Relaxed structures from a DFT study of perovskite BaZrO3 with 2 Ga for Zr and 1 O vacancy in 8 formula units; lowest arrangement found, stress-free

They can include metastable forms, forms that only their symmetry keeps from distorting, and reference structures, such as a clean host or a free molecule. Many lattices were held, and may come from another functional. Learned potentials proposed many of the starting structures, and made any amorphous part.

A crystal, started in the perovskite structure (Ba8Ga2Zr6O23), loosely relaxed in PBEsol with the lattice free:
{"group": "Pmm2", "cell": {"a": 8.25, "b": 8.343, "c": 8.206}, "sites": [["Ba", "2e", 0.2514, 0, 0.5043], ["Ba", "2e", 0.2522, 0, 0.0061], ["Ba", "2f", 0.2543, 0.5, 0.0094], ["Ba", "2f", 0.2557, 0.5, 0.501], ["Ga", "2h", 0.5, 0.2754, 0.2542], ["O", "1a", 0, 0, 0.2296], ["O", "1a", 0, 0, 0.7789], ["O", "1b", 0, 0.5, 0.2781], ["O", "1b", 0, 0.5, 0.7269], ["O", "1c", 0.5, 0, 0.7488], ["O", "1d", 0.5, 0.5, 0.2473], ["O", "1d", 0.5, 0.5, 0.7607], ["O", "2g", 0, 0.2249, 0.5043], ["O", "2g", 0, 0.2776, 0.0057], ["O", "2h", 0.5, 0.2316, 0.0155], ["O", "2h", 0.5, 0.243, 0.4947], ["O", "4i", 0.2507, 0.2519, 0.7552], ["O", "4i", 0.2593, 0.2379, 0.2553], ["Zr", "2g", 0, 0.2479, 0.255], ["Zr", "2g", 0, 0.2517, 0.7551], ["Zr", "2h", 0.5, 0.2481, 0.7554]]}

A crystal, started in the perovskite structure (Ba8Ga2Zr6O23), relaxed in PBEsol with the lattice free:
{"group": "Amm2", "cell": {"a": 8.343, "b": 11.631, "c": 11.642}, "sites": [["Ba", "2a", 0, 0, 0.5039], ["Ba", "2a", 0, 0, 0.9933], ["Ba", "2b", 0.5, 0, 0.5021], ["Ba", "2b", 0.5, 0, 0.9978], ["Ba", "4d", 0, 0.2459, 0.7499], ["Ba", "4e", 0.5, 0.2494, 0.7491], ["Ga", "4c", 0.2246, 0, 0.7487], ["O", "2a", 0, 0, 0.2292], ["O", "2a", 0, 0, 0.7439], ["O", "2b", 0.5, 0, 0.2668], ["O", "4d", 0, 0.2434, 0.0099], ["O", "4e", 0.5, 0.2427, 0.4877], ["O", "8f", 0.229, 0.1255, 0.3745], ["O", "8f", 0.2582, 0.12, 0.8696], ["O", "8f", 0.2664, 0.1202, 0.6294], ["O", "8f", 0.268, 0.1256, 0.1242], ["Zr", "4c", 0.2483, 0, 0.2494], ["Zr", "8f", 0.252, 0.2499, 0.4994]]}

A crystal, started in the perovskite structure (Ba8Ga2Zr6O23), relaxed in r2SCAN+rVV10 with the lattice free:
{"group": "Amm2", "cell": {"a": 8.379, "b": 11.67, "c": 11.671}, "sites": [["Ba", "2a", 0, 0, 0.5033], ["Ba", "2a", 0, 0, 0.995], ["Ba", "2b", 0.5, 0, 0.5006], ["Ba", "2b", 0.5, 0, 0.9977], ["Ba", "4d", 0, 0.2459, 0.7492], ["Ba", "4e", 0.5, 0.2486, 0.7491], ["Ga", "4c", 0.2237, 0, 0.7491], ["O", "2a", 0, 0, 0.2478], ["O", "2a", 0, 0, 0.7488], ["O", "2b", 0.5, 0, 0.2503], ["O", "4d", 0, 0.2496, 0.9998], ["O", "4e", 0.5, 0.2495, 0.4984], ["O", "8f", 0.2473, 0.1254, 0.3746], ["O", "8f", 0.2498, 0.1255, 0.1237], ["O", "8f", 0.2614, 0.1196, 0.8688], ["O", "8f", 0.2619, 0.1196, 0.6295], ["Zr", "4c", 0.2486, 0, 0.2491], ["Zr", "8f", 0.2519, 0.25, 0.4991]]}

A crystal, started in the perovskite structure (Ba8Ga2Zr6O23), relaxed in LDA with the lattice free:
{"group": "Amm2", "cell": {"a": 8.272, "b": 11.534, "c": 11.551}, "sites": [["Ba", "2a", 0, 0, 0.5044], ["Ba", "2a", 0, 0, 0.9924], ["Ba", "2b", 0.5, 0, 0.5031], ["Ba", "2b", 0.5, 0, 0.9971], ["Ba", "4d", 0, 0.2457, 0.75], ["Ba", "4e", 0.5, 0.2491, 0.7491], ["Ga", "4c", 0.2247, 0, 0.7487], ["O", "2a", 0, 0, 0.2255], ["O", "2a", 0, 0, 0.7435], ["O", "2b", 0.5, 0, 0.2704], ["O", "4d", 0, 0.242, 0.0119], ["O", "4e", 0.5, 0.2411, 0.4856], ["O", "8f", 0.225, 0.1255, 0.3745], ["O", "8f", 0.2575, 0.1197, 0.8694], ["O", "8f", 0.2666, 0.12, 0.6297], ["O", "8f", 0.272, 0.1256, 0.1243], ["Zr", "4c", 0.2483, 0, 0.2494], ["Zr", "8f", 0.2519, 0.2499, 0.4995]]}
